Calculated properties

crystal  case  theory  remark  ⁹¹Zr isotropic hyperfine coupling constant [MHz]
monoclinic zirconium dioxide  Co_{Zr} defect, charge +1, spin 2, about C1 symmetry, nucleus: Zr with 7 O at 2.04 to 2.28 Å, 3.15 Å from the atom with the most spin  r2SCAN on HSE06 geometries  hardly checked against measurements for such a metal; a lower, rearranged state exists; the ground state is unsure; the isotropic part is numerically unsure by about 3 MHz; the isotropic part lacks core polarization; in a test radical the isotropic part was over 25% off the all-electron value  -2.58